Simulation summary

Task: estimate the transition-state theory on PBEsol result for a single Cu adatom on Ru(0001) with Cr in a quarter of its top layer (remark: not checked against measurements; the added element's arrangement is assumed; only a scale, as the barrier is under 3 kT).
Answer: hopping rate per path in the easiest direction at 400 °C 1.5e+11 s⁻¹